Computed values

| Compound | Space group | Theory | ΔH_mix relative to IrSbP (P21/c) and CoSbP (P21/c) [meV per atom] |
|---|---|---|---|
| IrCo₃Sb₄P₄ | P1, no. 1 | DFT (r2SCAN) | 15.42 |